Calculated properties

intermetallic La$_4$Au$_2$Zn$_5$Ag (Fmm2, No. 42) by r2SCAN (remark: doubtful: the cell and its end members may not have kept one structure) => ΔH$_{mix}$ relative to La$_2$AuAg$_3$ (Pmm2) and La$_2$AuZn$_3$ (Pmm2) -4.593 meV/atom
intermetallic La$_2$AuZnAg$_2$ (Cm, No. 8) by MACE-MPA-0 (machine-learned potential) (remark: doubtful: the cell and its end members may not have kept one structure) => ΔH$_{mix}$ relative to La$_2$AuAg$_3$ (Pmm2) and La$_2$AuZn$_3$ (Pmm2) -12.29 meV/atom
La4Au2Zn3Ag3 (Fmm2) by rMS-RPBEl (remark: doubtful: it includes the strain energy of another functional's geometry) => ΔH$_{mix}$ relative to La$_2$AuAg$_3$ (Pmm2) and La$_2$AuZn$_3$ (Pmm2) -17.97 meV/atom